Calculated properties

formula	space group	system	theory	remark	result
ordered InP₀.₅As₀.₂₅Sb₀.₂₅	Amm2, No. 38	N_As defect (site 2 of 2), 1 out of 4	DFT (r2SCAN)	-	lattice constant a 4.278 Å; b lattice parameter 8.578 Å; c 24.02 Å; average distance from the dopant site to its 4 nearest neighbors 2.252 Å; ΔV/V (per-atom volumes) -3.684 %
intermetallic Nb₃Ir₄Zn (110)	P4/mmm, No. 123	slab thickness = 4.0 Å	DFT-PBEsol	-	D(E) averaged from about 0.2 eV below to about 0.2 eV above EF 0.852 states/eV per atom
Al₄Au₂PtPdCa₂	Amm2, No. 38	-	r²SCAN-L	-	ΔEf -0.76 eV per atom
TiSiO₄ (titanium orthosilicate)	F-43m, No. 216	Si_Ti⁰ defect, vs. pure elements, 24 atoms/cell	DFT (LDA)	doubtful: it includes the strain energy of another functional's geometry	ΔEf 1.21 eV
VRb₂F₂Cl₄	C2/m, No. 12	O_Cl defect (site 1 of 2), 1 out of 16	hybrid DFT (HSE06)	-	theoretical max. energy gap near EF 2.889 eV; theoretical energy separation between the highest filled and lowest empty states 2.889 eV; total magnetic moment per cell 3 Bohr magnetons; maximum local spin moment 0.810 Bohr magnetons
niobium vanadium molybdenum silicide Nb₃VMo₂Si₂	Pmm2, No. 25	-	DFT (r2SCAN)	-	ΔEf -0.43 eV per atom
SnPb₅S₅Se	P3m1, No. 156	Cl_Se defect, 1 out of 4	DFT (r2SCAN)	-	lattice constant a 4.228 Å; c 20.84 Å; average distance from the dopant site to its 6 nearest neighbors 3.126 Å; ΔV/V (per-atom volumes) 0.236 %
titanium zinc nitride Ti₂ZnN	Cmcm, No. 63	(001) surface plane, slab thickness = 6.2 Å	DFT (r2SCAN)	-	work function Φ 3.84 eV
PtCu2Al	C2/m	neutral Cu-on-Al antisite, 36-atom cell	HSE03	-	D(E) averaged from about 0.4 eV below to about 0.4 eV above EF 0.247 states/eV per atom
manganese iron aluminum boride MnFeAlB₂	C2/m, No. 12	-	DFT-PBEsol	-	volume 9.0 Å3/atom
SnPb₂SeTe₂	P3m1, No. 156	Se_Te⁰ defect (next to 3 Pb and 3 Sn), vs. pure elements, 24 atoms/cell	DFT (LDA)	doubtful: it includes the strain energy of another functional's geometry	ΔEf -0.17 eV
Hf3ZrFe4	P4/mmm	Os substituting for Fe (next to 4 Hf and 4 Zr), 1 in 16	DFT (r2SCAN)	-	D(E) averaged from about 0.4 eV below to about 0.4 eV above EF 0.499 states/eV per atom